## Sc3NiAl5 (P-62m)
DFT-r2SCAN results
resistivity times mean free path along worst axis: 25.9 ×10⁻¹⁶ Ω m²

## PtCaGeSi2 (I4mm)
DFT-r2SCAN results
resistivity times mean free path along worst axis: 20.1 ×10⁻¹⁶ Ω m²

## CuPt7Pd4 (P-3m1)
DFT-r2SCAN results
resistivity times mean free path along worst axis: 11.4 ×10⁻¹⁶ Ω m²
spin polarisation of current: 1 %

## Tl4Y3Li (R-3m)
DFT-r2SCAN results
resistivity times mean free path along worst axis: 20.8 ×10⁻¹⁶ Ω m²